Computed values

At the r2SCAN+rVV10 level, Nb_3 cluster on clean Si-Co-Si-trilayer-terminated CoSi2(111) (lowest-energy structure found, unreacted with the surface) (remark: this method missed its lab check; a much lower form counts as reacted only by a slightly stretched bond; rests on an intact structure that is metastable against reacting with the surface) shows an energy per atom to break the cluster up completely into isolated adatoms on the surface of -0.88 eV, a dissociation energy for loss of one atom as an isolated adatom of -0.18 eV, a formation energy per metal atom (reference: bulk metal) of 0.10 eV and an E_bind per atom, free-atom reference (positive = stable) of 6.66 eV. At the PBEsol on HSE06 geometries level, a Ru dopant on an Al site in α-Al2O3 [R-3c] (charge +2, spin 3/2, about C3 symmetry, nucleus: Al with 6 O at 1.80 to 2.08 Å, 2.74 Å from the atom with the most spin) shows a ²⁷Al quadrupolar coupling constant of 8.38 MHz and a spin-up minus spin-down electron count in the atom's Voronoi cell of 0.005 electrons. According to rev-vdW-DF2, HCHO* → CH2* + O*, Ru(0001), 3.1 Me-amd nm⁻² precoverage (1.59 nm² cell, Me-amd: N,N'-dimethylacetamidinate) (remark: not checked against measurements) has a reaction energy E_rxn, non-interacting separate adsorbates of -1.11 eV. According to ωB97X-D3(BJ), the transition state of the gas-phase ligand exchange Ta((CH3)3CN)(N(CH3)2)3 + SiH2Cl2 → TaH((CH3)3CN)(N(CH3)2)2 + SiHCl2N(CH3)2 (on the S = 0 spin surface) has a magnitude of the imaginary vibrational frequency of 147 cm^-1 and a Σq_Hirshfeld (atoms of reactant 1) of 0.07 e. At the HSE06 at r2SCAN's lattice level, a native C interstitial next to substitutional Sn in cubic diamond (C) (charge -1, Cs symmetry, local vibrational mode: the highest of 5 found about its light atoms, mainly a stretch of C-C) (remark: the defect has a further local mode, which wasn't calculated) shows a vibrational frequency in the harmonic approximation of 1870 cm^-1. At the optB86b-vdW on r2SCAN geometries level, Os on Ta's site in Ta2N [P-31m] (rich limits set by the pure elements or spontaneous vacancies, ignoring other compounds) (remark: not checked against measurements) shows a heat of solution of bulk osmium at the Ta-rich limit of 2.78 eV and a heat of solution of bulk osmium at the N-rich limit of 1.23 eV. At the HSE06 (relaxed in HSE06) level, F on O's site in amorphous In-Ga oxide (In:Ga = 1:5) (at an O site originally bonded to Ga at 1.84 Å, Ga at 1.90 Å, Ga at 1.98 Å) (remark: a learned potential made the glass; not checked against measurements; one site in one model; one of its charges may have a lower form) shows a trap depth Ec − Et (+/−) of -0.70 eV. According to HSE06, Si on Hf's site next to Sn on Hf's site in monoclinic HfO2 [P21/c] (charge -1, spin 1/2, about C1 symmetry, nucleus: O with 3 Hf at 2.14 to 2.27 Å and 1 Sn at 2.33 Å, 2.33 Å from the atom with the most spin) (remark: this charge is never the stable one) has a ¹⁷O hyperfine coupling (Axx + Ayy + Azz)/3 of -72.5 MHz, an electron–nuclear dipolar coupling constant T for ¹⁷O (A∥ = A_iso + 2T) of -14.0 MHz, a ¹⁷O CQ of 1.12 MHz, an asymmetry parameter of the electric-field-gradient (EFG) tensor of 0.35, a spin-up minus spin-down electron count in the atom's Voronoi cell of 0.102 electrons and a s contribution to the site's PAW-sphere spin magnetisation of 0.008 electrons. At the B2GP-PLYP-D3(BJ)//ωB97X-D3(BJ) level, the gas-phase dissociative electron attachment e⁻ + InCpCl2 → InCpCl⁻ + Cl (remark: not checked against measurements) shows a minimum energy thermochemically required for the reaction at 0 K of 0.49 eV. According to r2SCAN ΔSCF on HSE06 geometries, an N atom (bonded to 3 Si at 1.74 to 1.85 Å; 3.0 Å from the defect's centre; 2.0 Å into the amorphous Si4O5N2 from the interface) at an N vacancy (charge +1; 1.6 Å into the amorphous Si4O5N2 from the interface) in a stack of Si4O5N2-covered Si(001) (remark: atoms' shifts narrowly missed their lab check; one small model of the interface) has a N 1s chemical shift from the average binding energy in the bulk-like region of the amorphous Si4O5N2 in the absence of the defect of 0.18 eV. According to r2SCAN+rVV10, a shorted capacitor of polar (Pca21) HfO2 (001) between W(110) electrodes (8 cation planes thick, bcc W strained to fit the film, abrupt single-domain model, polarization counted from cubic fluorite, with 1/2 O added and 1/2 H added for each outermost cation at its top interface, polarized toward the top interface, planes counted from the interface that the polarization points away from) (remark: not checked against measurements) has a N(EF) in cation plane 1 of 0.10 per eV per cation, a N(EF) in cation plane 2 of 0.0058 per eV per cation, a N(EF) in cation plane 3 of 0.00027 per eV per cation, a N(EF) in cation plane 4 of 1.8e-05 per eV per cation, a N(EF) in cation plane 5 of 2.3e-05 per eV per cation and a N(EF) in cation plane 6 of 0.00026 per eV per cation. According to harmonic transition-state theory on RPBE//rev-vdW-DF2, H abstraction from NH3* forming NH2* and H* on Ir(211) functionalized with 1.6 acac per nm² (1.82 nm² cell, acac: acetylacetonate) (remark: the layer has a lower arrangement that the search missed; counts from the reactant's rearranged layer; the search may have missed a lower arrangement of the layer) has a log10 of the backward rate constant in site⁻¹ s⁻¹ at 300 °C and unit coverages of -0.2. At the ωB97M-V//ωB97X-D3(BJ) level, the reactant complex of the gas-phase protolysis BBr2OCH3 + CH3OH → BBr(OCH3)2 + HBr (singlet) (remark: not checked against measurements) shows an enthalpy minus the summed enthalpies of the isolated reactants, all at 298 K of -34.0 kJ mol⁻¹. At the r2SCAN+rVV10 level, the tetragonal polymorph of Hf0.5Zr0.5O2 (P42/nmc) with 6.25% of its cation sites taken by La and 3.12% by W (fully relaxed, single Zr15Hf14La2WO64 SQS) shows an ECN(W) of 4.7, an average bond length of W of 1.864 Å, an ECN(O) of 3.2 and an average bond length of O of 2.139 Å. According to RPBE//rev-vdW-DF2, the Pt(111) surface reaction Pt(cod)* + O* → Pt* + cyclo[CH(O)CH2CH2CHCHCH2CH2CH]* (cod: 1,5-cyclooctadiene) (remark: the saddle is only one stage's, and another may be higher; DFT didn't follow the whole path) has an activation energy relative to the separately adsorbed reactants of 3.33 eV. According to harmonic transition-state theory on RPBE//rev-vdW-DF2, the reaction Ru(C6H6)(chd)* → Ru(C6H6)* + chd* on Al-terminated RuAl(100) precovered with 6.2 CH3 per nm² (1.61 nm² cell, chd: 1,3-cyclohexadiene) (remark: the path may rise further; only an estimate, as no saddle converged; may be too fast, as any rise to the separated fragments isn't counted; further bonds break past the saddle; the reactant is unbound in this method, so this means little) has a log10 k_fwd (s⁻¹) at 200 °C of -48.7, a log10 k_fwd (s⁻¹) at 300 °C of -38.1 and a log10 k_fwd (s⁻¹) at 400 °C of -30.7. At the ωB97M-V/C-PCM//B3LYP-D4 level, the breaking of the Si-O bond in a cluster model of SiO2, Si(OH)2F-OSi(OH)3, on reaction with H3PO4 in the aqueous phase (with 6 extra explicit water molecules and 1 M etchant, via an associative route) (remark: this method missed its lab check) shows a G_rel of the product complex (25 °C, reference: infinitely separated reactants) of 20.5 kJ mol⁻¹. At the HSE06 on r2SCAN geometries level, GaAlAs2 in the P-4m2 structure with 12.5% Be occupancy of the Al sublattice (1.4×10²¹ cm⁻³) (atomically ordered alloy, neutral dopants on a regular lattice, r2SCAN cell of the dopant-free crystal, SOC off) (remark: not checked against measurements) shows a hole–dopant coupling strength (RMS matrix element × cell volume, Δk = 0.78 Å⁻¹, 0.23 eV from the VBM) of 31 eV Å³. At the PBE0-D3(BJ)//ωB97X-D3(BJ) level, the gas-phase dissociative ionization e⁻ + SiH3(NMe2) → SiH3 + NMe2⁺ (rearranged) + 2 e⁻ (remark: not checked against measurements) shows a minimum energy thermochemically required for the reaction at 0 K of 9.49 eV. According to r2SCAN+rVV10, Eu-substituted polar orthorhombic Hf0.5Zr0.5O2 with Eu on 6.25% of cation sites and 1.56% of the O sites vacant to compensate it (stress-free cell, one SQS of composition Hf15Zr15Eu2O63, uniform +P to -P reversal, polar ↔ spacer layers) (remark: 4f levels left out) has a transition-state volume per cation of 33.97 Å³ and a calculated band gap Eg (at the transition state) of 4.04 eV. According to r2SCAN ΔSCF, an In atom (neighbours O at 2.08, 2.09, 2.11, 2.16 and 2.29 Å; nearest metal Ga at 3.00 Å; 2.31 Å from the defect) at an O vacancy (charge +2; the missing O was bonded to 2 In and 2 Ga; nearest metals Ga at 2.1 Å, In at 2.3 Å, Ga at 2.4 Å, In at 2.7 Å and Ga at 3.3 Å) in amorphous multicomponent oxide with In, Ga and Zn cations in a mole ratio of 2:3:1 (remark: not checked against measurements; a learned potential made the glass; without the cell's charged background, about 0.2 eV higher per unit of positive charge) has an In 3d core-level shift (CLS) from the mean In binding energy in the pristine film of 0.46 eV. At the r2SCAN+rVV10 level, a Cl atom (in Cl3Ti; bonded to Ti; one of 3 alike) of the adsorbed product of the step Si-H* + TiCl4 → Si-TiCl3* + HCl on Si0.5Ge0.5(100)-(2×1), with one H on each dimer atom (coverage 0.82 per nm²) (remark: one random arrangement of the alloy; the product may have lower forms) shows a d(Cl–Ti) of 2.18 Å and a height h above the top non-H atom of the adsorbate-free slab of 3.3 Å. At the TASK level, Mg on Hf's site near the interface of amorphous HfO2 on amorphous SiO2 (0.2 Å into the amorphous SiO2 from interface 2, at a site bonded to 7 O) (remark: one site in one model; includes a wider rearrangement of the stack; involves a charge at which the stack's own anions bond to each other; not converged with the cell's size; the same calculation in HSE06 missed its lab check) shows a Fermi level above the amorphous HfO2 VBM at which charge states 0 and -2 have equal formation energy of 0.60 eV. According to HSE06, a Rh dopant on an In site in wurtzite InN (remark: this method missed its lab check) has a most positive stable charge state of 2 e and a lowest thermodynamically stable charge state of 0.00 e.